First-principles data

* InGa4P2As3 (I-4m2), (100) surface, 6.0 Å film: hybrid DFT (HSE06) E_surf 0.75 J m-2
* Al2 Mg1 Se4 (I-42m), Br incorporated on the Se sublattice (Br_Se), 1 in 20: MS1 calculated largest spacing between adjacent energy levels near the Fermi level 2.412 eV, calculated HOMO-LUMO energy gap ΔEHL 0.000 eV
* P1 Ta1 Ti2 (Cmcm): r²SCAN+D3(BJ) mean atomic volume 15.2 Å3/atom
* Pt4In (I4/m), (100) surface, 12.5 Å film: hybrid DFT (HSE06) calculated energy gap 0.00 eV
* Cd1 Cs2 F6 Ni1 (Fm-3m), Al incorporated on the Cd sublattice (Al_Cd), 1 in 4: HLE16 (remark: not the ground state) cell spin magnetic moment 7 μB, largest on-site spin moment 1.634 μB
* La3 Sb1 (Pm-3m), Si incorporated on the Sb sublattice (Si_Sb), 1 in 8: DFT (PBEsol) ΔE_sub 1.32 eV
* Hf1 K2 Pb1 Se4 (P2/m), neutral Hf vacancy (V_Hf), 32-atom cell, from the pure elements: PET-OMat-S (machine-learned potential) ΔEf 5.88 eV
* Ba12Al2Zn (I4/m): hybrid DFT (HSE06) ΔEf -0.07 eV per atom